Simulation summary

formula	symmetry	case	functional	remark	result
Mo3 O12 Sb2	Pbcn, no. 60	-	DFT-r2SCAN	-	calculated band gap 3.03 eV
Mn4 Os1 Pd27	Pm-3m, no. 221	-	DFT-r2SCAN	-	volume 14.8 Å³/atom
Cu6Be17Ga	R3m	-	DFT-r2SCAN	-	volume 8.9 Å³/atom
Bi3 Nb1 O7	C2221, no. 20	-	DFT-HSE06	-	net moment 0.00 μB/atom
Ni2Ir3Zn3	P4/mmm	-	DFT-PBEsol	-	bulk modulus 223 GPa
Cs4 Fe5 Ge7 O24	P-1, no. 2	(100) facet, on: anion	r2SCAN+U	-	adsorption energy of H on an anion -2.58 eV
B2 Tc3 Th1	P6/mmm, no. 191	-	DFT-r2SCAN	the magnetic order is undecided	net moment 0.00 μB/atom
zircon ScVO4	-	-	DFT-HSE06	-	net moment 0.00 μB/atom
HgMn6O13	P-1	-	r2SCAN+U	-	energy of formation -1.66 eV/atom
Cd2 P2 Se1 Sr2	R-3m, no. 166	-	DFT-r2SCAN	-	shear modulus 35 GPa; Young's modulus 86 GPa
Ga2 O9 Y4	P21/c, no. 14	-	r2SCAN+rVV10	-	calculated least direct gap 4.21 eV
Cu18 Ga8 Gd1 In9 O36	P3m1, no. 156	-	DFT-r2SCAN	-	calculated band gap 0.86 eV